Computed values

crystal	symmetry	case	theory	volume [Å³ per atom]
CoGaO3	#148	spin-restricted	r²SCAN+U	9
HfN3Ta	#63	-	B3LYP	11